{"formula": "BeHgCdTe₃", "sg": "Imm2", "xc": "PBEsol", "bulk modulus B [GPa]": 47}
{"formula": "Mn₂RuSi", "sg": "Pmmm", "xc": "PET-OMat-S (machine-learned potential)", "bulk modulus B [GPa]": 184}
{"formula": "NiCo₂Pt", "sg": "P4/mmm", "xc": "EAM (force field)", "bulk modulus B [GPa]": 198}
{"formula": "Nb₃Si₅As", "sg": "C2", "xc": "HSE06", "bulk modulus B [GPa]": 186}
{"formula": "K₃Ag₃Bi₂", "sg": "R-3m", "xc": "MACE-MPA-0 (machine-learned potential)", "bulk modulus B [GPa]": 21}
{"formula": "Pd₃CuSn₂", "sg": "P4/mmm", "xc": "PBEsol", "bulk modulus B [GPa]": 142}
{"formula": "CaAg2S4", "sg": "I41/a", "xc": "PBEsol", "bulk modulus B [GPa]": 56}
{"formula": "BaLa", "sg": "Cmmm", "xc": "HSE06", "bulk modulus B [GPa]": 16}
{"formula": "CaAgSbO4", "sg": "I-4", "xc": "MACE-MPA-0 (machine-learned potential)", "remark": "doubtful: it relaxed to a cell whose proportions differ from the given one's by over 8%", "bulk modulus B [GPa]": 40}
{"formula": "Mg₇Se₆Te", "sg": "R3m", "xc": "MACE-MPA-0 (machine-learned potential)", "bulk modulus B [GPa]": 48}
{"formula": "hexagonal WSi₂", "sg": "P6₂22", "xc": "PET-OMAD-S (machine-learned potential)", "bulk modulus B [GPa]": 215, "measured": "WSi2 (I4/mmm): bulk modulus 222 GPa"}
{"formula": "MgSc₄Zr", "sg": "P4/mmm", "xc": "MACE-MPA-0 (machine-learned potential)", "bulk modulus B [GPa]": 48}
{"formula": "Ti₂CN₄", "sg": "P-3m1", "xc": "PBEsol", "bulk modulus B [GPa]": 185}
{"formula": "Ca₃SnSe₄", "sg": "Pm-3m", "xc": "LDA", "bulk modulus B [GPa]": 57}
{"formula": "ScAgCuIn", "sg": "F-43m", "xc": "PBEsol", "bulk modulus B [GPa]": 105}
{"formula": "Zr₂NbSi₂", "sg": "P4/mbm", "xc": "PBEsol", "bulk modulus B [GPa]": 163}